First-principles data

Ga3AlPSb3 [Pmm2] was studied in r2SCAN meta-GGA, where its calculated VBM–CBM gap equals 0.44 eV.

Within AM05, Rh2O3(II)-type Ga2O3 (-0.5% biaxial strain in the (010) plane) is found to have a calculated VBM–CBM gap of 2.65 eV. Experimentally, unstrained Ga2O3 (monoclinic, C2/m) has a band gap of 4.9 eV.

Within sX-LDA, GaAlNP [R3m] is found to have a calculated VBM–CBM gap of 0.00 eV.

wurtzite InSb [P63mc] was studied in HSE12, where its calculated VBM–CBM gap equals 0.63 eV. As measured, InSb (sphalerite, F-43m) has a band gap of 0.17 eV (300 K, direct).

Ta2CoAl3 [R-3m] was studied in rVV10, where its calculated VBM–CBM gap equals 0.00 eV.

HfNbSi2C4 [P3m1] (-2.25% biaxial strain in the (0001) plane, other dimensions held) was studied in HSE06 hybrid DFT, where its calculated VBM–CBM gap equals 0.00 eV.

Within HSE06 hybrid DFT, In3RhGa2 [Immm] (on the lattice of Mg3RhGa2) (remark: doubtful: it relaxed to a cell whose proportions differ from the given one's by over 8%) is found to have a calculated VBM–CBM gap of 0.00 eV.

MgSc2Sn [P4/mmm] was studied in DFT-LDA, where its calculated VBM–CBM gap equals 0.00 eV.